r2SCAN gives orthorhombic SrLaGa (Pnma) a CIELAB lightness L* of 80, an a* (CIELAB colour) of -1, a colour coordinate b* of 0.00 and a CIE 1976 a,b chroma of 1.
r2SCAN gives tetragonal BaIrSnGe (P4/nmm) a CIELAB lightness L* of 76, an a* (CIELAB colour) of 1, a colour coordinate b* of 13 and a CIE 1976 a,b chroma of 13.
r2SCAN gives La2RhZn (P21/m) a CIELAB lightness L* of 76, an a* (CIELAB colour) of 4, a colour coordinate b* of 0.00 and a CIE 1976 a,b chroma of 4.
r2SCAN gives Sr2Pt3Sn4Ge (P-4m2) a CIELAB lightness L* of 79, an a* (CIELAB colour) of 0.00, a colour coordinate b* of 8 and a CIE 1976 a,b chroma of 8.